| Formula | System | Method | Remark | Result |
|---|---|---|---|---|
| NH$_2$-terminated α-cristobalite SiO$_2$(101) (4.9 NH$_2$/nm²) | Si atom (in C3H9Si; bonded to 3 C, and to N of the surface) of the adsorbed product of the step N-H* + SiMe3(NMe2) → N-SiMe3* + HNMe2, adsorption density 0.61 nm⁻² | PBEsol ΔSCF on r2SCAN+rVV10 geometries | not checked against measurements; one of several forms of this termination; the surface is metastable, as it has a lower form; the product may have lower forms | Si 2p3/2 core-level shift (CLS) referenced to Si with one N and 3 C neighbors in the free SiMe3(NMe2) molecule -0.92 eV |
| uncovered (0001) face of ruthenium | Si atom (in SiH; bonded to H, and to 3 Ru of the surface) of the adsorbed product of the step SiH3(NiPr2) → SiH3* + NiPr2*, adsorption density 0.99 nm⁻² | PBEsol ΔSCF on r2SCAN+rVV10 geometries | not checked against measurements; the product may have lower forms | Si 2p3/2 core-level shift with respect to gaseous SiH$_3$(NiPr$_2$) (its Si bound to 3 H and N) after addition of the adsorbate-free surface work function -1.33 eV |